In diffusion along the Σ5 (210)[001] symmetric tilt grain boundary in fcc Cu
functional: PBEsol
remark: the same calculation in r2SCAN missed its lab check
substitutional In energy relative to the most stable In site there: 0.10 eV
energy of the In_Cu–v_Cu pair above the most favourable In configuration there: 0.00 eV
E(In interstitial or interstitialcy) − E(most stable In state there): 0.38 eV